Calculated properties

trigonal Ge1 In1 Te3 (P-31m, no. 162) by LDA (remark: doubtful: it includes the strain energy of another functional's geometry) => energy of formation -0.14 eV/atom
rhombohedral Cs1 Rh1 S2 (R3m, no. 160) by r2SCAN => energy of formation -0.89 eV/atom
trigonal Hg3 Pb3 S2 Se4 (P-3m1, no. 164) by HSE06 => energy of formation -0.33 eV/atom
orthorhombic Cd6 Ge1 La2 Si1 (Amm2, no. 38) by r2SCAN => energy of formation -0.41 eV/atom